* NaSr3Ir2Ta2O12 (R-3): r²SCAN net magnetic moment μ 0.1 Bohr magnetons per atom
* H4Si3O4 (P2_1/c, No. 14): r²SCAN+D4 shear modulus 12 GPa, Young's modulus (Y) 28 GPa
* La4Rh3Pt9 (Pm-3m): r²SCAN (remark: the magnetic order is undecided) maximum on-site magnetic moment 0.59 Bohr magnetons, μ_0M_s 0.11 T, Fermi-level spin polarization magnitude 30 %, lowest energy among non-FM spin configurations, referenced to FM 2 meV per magnetic atom
* HoScRe3Os (P6_3mc, No. 186): r²SCAN shear modulus 63 GPa, Young's modulus (Y) 174 GPa
* V7Te10 (4 0 -1) (C2/m, No. 12): r²SCAN+rVV10 surface formation energy 0.8 J m⁻²
* NaHoSnGeTe4 (P2/m, No. 10): HSE06 (remark: 4f levels left out) calculated lowest direct bandgap 1.05 eV, calculated E_gap with SO coupling 0.97 eV
* Cs2Zr11Al3Bi2 (I4/mmm): r²SCAN formation energy per atom -0.3 eV/atom
* NbW8Cd (C2/m, No. 12): r²SCAN mass density 16.90 g/cm³, energy relative to competing phases 55 meV atom⁻¹, atomisation energy per atom 7.10 eV/atom, total DOS at the Fermi energy 0.45 per eV per atom
* K2BaAu4 (R-3m, No. 166): r²SCAN+rVV10 shear modulus 6 GPa, Young's modulus (Y) 15 GPa
* SrMg2Rh2 (I4/mmm, No. 139): r²SCAN shear modulus 30 GPa, Young's modulus (Y) 78 GPa
* EuCu11SiO4(PO4)3 (Cm, No. 8): r²SCANh calculated E_gap 0.7 eV
* Ho6Ni13Si3 (R-3m, No. 166): r²SCAN mass density 9.36 g/cm³, energy relative to competing phases 16 meV atom⁻¹, total DOS at the Fermi energy 0.54 per eV per atom
* wadeite-type K2HfSi3O9 (10-10), slab: large: the study of adsorption in HSE06 (starting from r²SCAN's structures) OH adsorption energy (HSE06) 1.23 eV
* Ni8P (Cmmm): LDA mass density 8.87 g/cm³, total DOS at the Fermi energy 1.55 per eV per atom
* Ti4SnO10 (-1 1 1) (P-1, No. 2): r²SCAN surface formation energy 0.7 J m⁻²
* LaTh (1 0 1) (P4/mmm, No. 123): r²SCAN (remark: on (101), next to La and Th) energy of dissociatively adsorbed CH4 with adjacent fragments, using the r²SCAN functional -0.69 eV
* V6TcRu (1 0 0) (I4/mmm, No. 139): r²SCAN work function Φ 4.7 eV
* Sc3HfCN4 (Cmmm, No. 65): r²SCAN shear modulus 49 GPa, Young's modulus (Y) 134 GPa
* orthorhombic sodium metatantalate (Pnma, No. 62): HSE06 calculated E_gap 4.2 eV; vs experimental value: band gap 4.0 eV (orthorhombic perovskite)
* CsIn4As3Se2 (P-4m2, No. 115): G0W0 with spin-orbit coupling calculated E_gap 1.1 eV
* SrSiP2 (P4_12_12, No. 92): r²SCAN calculated E_gap 1.3 eV
* W9As (P4/nmm, No. 129): r²SCAN cell volume per atom 16 Å^3/atom
* NdMg2P2 (P-3m1, No. 164): r²SCAN bulk modulus B_0 76 GPa
* Zr4NbC5 (I4/mmm, No. 139): r²SCAN cell volume per atom 13 Å^3/atom